Computed values

According to r²SCAN with HSE06's edges, La2ZrO5 [Pnma] has an n-SBH for contact with Al(001) (r2SCAN, VBM and CBM from HSE06) of 0.95 eV and a hole Schottky barrier at the interface with aluminum (001) from r2SCAN using HSE06 band edges of 4.26 eV.